[r2SCAN meta-GGA] PdGeO₄ in I4₁md, no. 109: theoretical E_gap = 0.81 eV
[r2SCAN meta-GGA] RaAg2Au4 in Pnnm: magnetization M = 0.00 Bohr magnetons per atom
[r2SCAN meta-GGA] Fe₆Si₂B in P6̄2m, no. 189, (101̄0) slab: workfunction = 4.70 eV
[r2SCAN meta-GGA] IrYO₄ in P2₁/c, no. 14: formation energy = -2.11 eV/atom
[r2SCAN meta-GGA] indium (In) in Cmcm, no. 63, no spin: formation energy = -0.01 eV/atom
[r²SCAN+rVV10] ScAg₂SbO₅ in P3, no. 143: calculated density = 6.41 g/cm^3, formation energy with respect to competing phases = 38 meV per atom, atomisation energy per atom = 4.83 eV/atom
[r2SCAN meta-GGA] Cu₂Mn in I4/mmm, no. 139: largest site-resolved magnetic moment = 3.81 μ_B, magnetisation μ_0M = 1.23 T, spin polarization ratio at the Fermi energy (absolute value) = 16 %, energy advantage of parallel spin alignment over the best alternative arrangement = 121 meV per magnetic atom
[HSE06 hybrid DFT] Bi₃O₂S₂F in I4mm, no. 107: theoretical smallest valence-to-conduction band separation at the same k-point = 1.16 eV
[r2SCAN meta-GGA] Ti5C2S in Cmcm: formation energy = -1.02 eV/atom
[HSE06 hybrid DFT] iron(III) tantalate (FeTaO₄) in Pmc2₁, no. 26: theoretical smallest valence-to-conduction band separation at the same k-point = 3.98 eV
[r²SCAN+rVV10] Ti₄ScMnSe₁₂ in P3̄1m, no. 162: V/N = 22.0 Å^3/atom
[r2SCAN meta-GGA] In₂Ca₂SrN₄ in Cmmm, no. 65: magnetization M = 0.00 Bohr magnetons per atom
[r2SCAN meta-GGA] Ba2As in R-3m: formation energy = -1.10 eV/atom
[r2SCAN meta-GGA] copper metasilicate (CuSiO₃) in Pnma, no. 62: formation energy = -2.01 eV/atom
[r2SCAN meta-GGA] cesium strontium bromide (CsSrBr₃) in Pnma, no. 62: bulk modulus B_0 = 18 GPa
[r2SCAN meta-GGA] PdOsLu in P3m1, no. 156: formation energy = -0.60 eV/atom
[r²SCAN+U] VCaO₂ in R3̄m, no. 166: largest site-resolved magnetic moment = 2.20 μ_B, magnetisation μ_0M = 0.00 T, energy advantage of parallel spin alignment over the best alternative arrangement = -129 meV per magnetic atom
[r²SCAN+U] NiB2O4 in C2/c: calculated density = 4.46 g/cm^3, formation energy with respect to competing phases = -3 meV per atom
[r²SCAN+rVV10] GeIr₂O₇ in P2₁/c, no. 14: V/N = 10.4 Å^3/atom
[r²SCANh] Be4Ga2Ge3SiN10 in C2: theoretical smallest valence-to-conduction band separation at the same k-point = 4.45 eV, calculated density = 4.98 g/cm^3, formation energy with respect to competing phases = 29 meV per atom
[AFQMC on cohesion (against r²SCAN+rVV10)] BeNa₂S₂ in Ibam, no. 72: ΔE_coh (AFQMC − DFT) = -0.07 eV/atom
[r²SCAN+rVV10] C₃Sb₄ in C2/m, no. 12: formation energy = 0.01 eV/atom
[r2SCAN meta-GGA] CuIrNi in P4/nmm, no. 129: G = 117 GPa, tensile modulus = 299 GPa
[r²SCAN+U] AlFeSr₂O₅ in Ima2, no. 46: largest site-resolved magnetic moment = 3.92 μ_B, magnetisation μ_0M = 0.00 T, energy advantage of parallel spin alignment over the best alternative arrangement = -197 meV per magnetic atom